Simulation summary

formula & method & remark & result \\
\hline
Al(CH$_{3}$)$_{3}$Cl* → Al(CH$_{3}$)$_{2}$Cl* + CH$_{3}$* on Ru(0001) & harmonic transition-state theory on r2SCAN+rVV10//rev-vdW-DF2 & the same calculation in rev-vdW-DF2 missed its lab check on barriers; a bond is so stretched that an adsorbate may be little more than its pieces & log10(k$_{f}$/s⁻¹) at 200 °C 11.7; log10(k$_{f}$/s⁻¹) at 300 °C 11.9; log10(k$_{f}$/s⁻¹) at 400 °C 12.0 \\
the reaction CHCCHCC* → CHCC* + CHC* on Al-terminated NiAl(100) & harmonic transition-state theory on optB88-vdW//rev-vdW-DF2 & the same calculation in rev-vdW-DF2 missed its lab check on barriers; the barrier may be too low, as DFT didn't follow the whole path & log10(k$_{f}$/s⁻¹) at 200 °C -1.7; log10(k$_{f}$/s⁻¹) at 300 °C 0.8; log10(k$_{f}$/s⁻¹) at 400 °C 2.6; 300 °C reverse rate constant per site at unit coverages, log10(k/s⁻¹) 0.3 \\